Calculated properties

bixbyite In2O3, Y(In), In sublattice position coordinated by 6 O atoms, mean separation 2.19 Å, total spin magnetization 1 μB (charge state +1), 0 μB (charge state 0) / HISS + one-dimensional multiphonon theory with HSE06 coupling (remark: the host also self-traps holes; from an extrapolated curve; such values missed their lab check badly, and real capture can be far faster) / σp(T = 300 K) for direct multiphonon capture of a hole at a defect of charge 0: 2.7e-16 cm²
beta-N4Si3, Tc(Si), overall spin moment 0 μB when the defect charge is -1, 1 μB when it is -2 / HISS + one-dimensional multiphonon theory with HSE06 coupling (remark: the carrier changes its orbital on the way; from an extrapolated curve; such values missed their lab check badly, and real capture can be far faster) / electron capture cross section by direct multiphonon emission at 300 K for the defect in charge state -1: 2.6e-18 cm²